Simulation summary

Crystal  Space group  System  Functional  Remark  ⁸⁹Y isotropic hyperfine coupling constant [MHz]  Anisotropic ⁸⁹Y hyperfine parameter b (A∥ = a + 2b) [MHz]
cubic Y2O3  Ia-3  F on O's site next to a vacancy of O, charge 0, spin 1/2, about C1 symmetry, nucleus: Y with 5 O at 2.21 to 2.36 Å, 3.88 Å from the atom with the most spin  DD-PBE0 on HSE06 geometries  hardly checked against measurements for such a metal; the orbital term is left out, and may be large; the isotropic part lacks core polarization  12.1  -2.97